Calculated properties

hybrid DFT (HSE06) gives AlYO3 [P3m1] a calculated energy gap of 4.16 eV.
DFT (LDA) gives CaO2Sr [P4/mmm] a calculated energy gap of 3.10 eV.
DFT-PBEsol predicts that AsB4N2P [P1] ([001] axis strained uniaxially by -1%) has a calculated energy gap of 0.00 eV.
DFT-PBEsol gives a 2D sheet of cadmium sulfide a calculated energy gap of 0.77 eV.